Simulation summary

KxNa1−xNbO3 (x = 0.5)–SrZrO3 heterointerface, (001) orientation, at the in-plane lattice constant of SrSnO3 / a dielectric-dependent hybrid + spin-orbit coupling / hole barrier from the first layer into the second: 0.673 eV / computed first layer's gap: 2.87 eV / computed second layer's gap: 5.89 eV
PbHfO3–CaHfO3 heterointerface, (001) orientation, at the in-plane lattice constant of CaHfO3 / a dielectric-dependent hybrid + spin-orbit coupling / hole barrier from the first layer into the second: 1.09 eV / computed first layer's gap: 3.05 eV / computed second layer's gap: 6.70 eV
β-(AlxGa1−x)2O3 (x = 0.125)–β-Ga2O3 heterointerface, (010) orientation, at the in-plane lattice constant of β-Ga2O3 / a dielectric-dependent hybrid + spin-orbit coupling (remark: this method failed a lab check: barrier for holes) / hole barrier from the first layer into the second: 0.0219 eV
β-Al0.25In0.5Ga1.25O3–β-Al0.75In0.5Ga0.75O3 heterointerface, (001) orientation, at the in-plane lattice constant of β-Al0.25In0.5Ga1.25O3 / a dielectric-dependent hybrid + spin-orbit coupling (remark: this method failed a lab check: barrier for holes) / hole barrier from the first layer into the second: 0.125 eV
GaN–In0.125Al0.4375Ga0.4375N heterointerface, (0001) orientation, at the in-plane lattice constant of GaN / HSE06 + spin-orbit coupling (remark: this method failed a lab check: barrier for holes) / hole barrier from the first layer into the second: 0.212 eV
Ge–GaP1−xSbx (x = 0.3125) heterointerface, (110) orientation, at the in-plane lattice constant of GaAs / HSE06 + spin-orbit coupling / hole barrier from the first layer into the second: 0.416 eV / computed first layer's gap: 0.711 eV
In0.75Al0.25P0.9375Sb0.0625–CdS heterointerface, (110) orientation, at the in-plane lattice constant of In0.75Al0.25P0.9375Sb0.0625 / HSE06 + spin-orbit coupling / hole barrier from the first layer into the second: 0.987 eV / computed first layer's gap: 1.64 eV / computed second layer's gap: 2.10 eV
β-(AlxGa1−x)2O3 (x = 0.125)–β-Al0.25In0.5Ga1.25O3 heterointerface, (010) orientation, at the in-plane lattice constant of β-Al0.75In0.5Ga0.75O3 / a dielectric-dependent hybrid + spin-orbit coupling (remark: this method failed a lab check: barrier for holes) / hole barrier from the first layer into the second: -0.0652 eV